SrZn2Sb2 [P-3m1, no. 164], at 6 GPa
functional: DFT (PBEsol)
volumetric change: -9.509 %

La2RuAlO6 [P4/mmm], at 4 GPa
functional: DFT-LDA
volumetric change: -1.681 %

AgSbSe2 [P3m1, no. 156], at 2 GPa
functional: DFT (PBEsol)
volumetric change: -4.404 %

IrCo2 [P3m1, no. 156], at 3 GPa
functional: DFT (PBE)
volumetric change: -1.228 %

BaCrSb2 [I4/mmm], at 6 GPa
functional: DFT (PBEsol)
volumetric change: -10.10 %

Nb3CS2 [P-3m1], at 6 GPa
functional: DFT (PBEsol)
volumetric change: -2.878 %

BiFeO3 [R3m, no. 160], at 4 GPa
functional: DFT (PBEsol)
volumetric change: -4.761 %

Sr2Hf2O5Te [I422, no. 97], at 2 GPa
functional: r2SCAN meta-GGA
volumetric change: -1.728 %

HfNb5CN5 [P3m1, no. 156], at 4 GPa
functional: r2SCAN meta-GGA
volumetric change: -1.528 %

anatase TiO2 [I41/amd], at 12 GPa
functional: DFT (PBE)
volumetric change: -6.306 %

Sb2S2Te [I4/mmm, no. 139], at 2 GPa
functional: DFT (PBE)
volumetric change: -3.800 %

K3Cl2I [P-6m2], at 4 GPa
functional: DFT-LDA
volumetric change: -13.11 %

LaSbIn2O6 [P-3m1, no. 164], at 3 GPa
functional: DFT (PBEsol)
volumetric change: -2.023 %

hexagonal Li3Sb [P6_3/mmc, no. 194], at 4.5 GPa
functional: DFT (PBEsol)
volumetric change: -11.35 %

Hf2Nb3N5 [R-3m, no. 166], at 5 GPa
functional: r2SCAN meta-GGA
volumetric change: -1.602 %

Sr2IrNiO6 [I4/m, no. 87], at 4 GPa
functional: DFT (PBE)
volumetric change: -2.656 %

TeI2 [P4_2/mnm, no. 136], at 0.5 GPa
functional: PBE+D3(BJ)
volumetric change: -4.294 %

MgSnZn2O4 [P-42m, no. 111], at 12 GPa
functional: DFT (PBE)
volumetric change: -8.930 %

PtCo3SiS2 [R-3m], at 10 GPa
functional: DFT (PBEsol)
volumetric change: -6.252 %

NaBiO2 [P4mm], at 5 GPa
functional: DFT (PBE)
volumetric change: -14.29 %

Hf3SSe5 [P3m1, no. 156], at 4 GPa
functional: PBE+D3(BJ)
volumetric change: -8.271 %

matlockite-type BiOCl, at 2 GPa
functional: PBE+D3(BJ)
volumetric change: -3.296 %

TiWO5 [I4mm, no. 107], at 5 GPa
functional: DFT (PBE)
volumetric change: -3.767 %

KI [P6_3/mmc, no. 194], at 1 GPa
functional: DFT (PBE)
volumetric change: -7.577 %

1T-HfSe2 [P-3m1], at 4 GPa
functional: r2SCAN+D3(BJ)
volumetric change: -8.813 %

WMoP2I2 [P-6m2, no. 187], at 4 GPa
functional: PBE+D3(BJ)
volumetric change: -4.325 %

VHI [P6_3/mmc, no. 194], at 4 GPa
functional: DFT (PBE)
volumetric change: -8.765 %

MoReS4 [P-6m2, no. 187], at 2 GPa
functional: PBE+D3(BJ)
volumetric change: -3.346 %

ZnAl2P2I2 [R3m, no. 160], at 2 GPa
functional: rVV10
volumetric change: -5.968 %

Sr2HfTiO6 [P4/mmm], at 12 GPa
functional: DFT (PBEsol)
volumetric change: -5.710 %

Sb [Pm-3m, no. 221], at 3 GPa
functional: r2SCAN meta-GGA
remark: doubtful: the k-mesh, or the interpolation on it, may be too coarse
volumetric change: -5.084 %

Ru2IrNiSi8 [R3m, no. 160], at 15 GPa
functional: DFT (PBE)
volumetric change: -7.668 %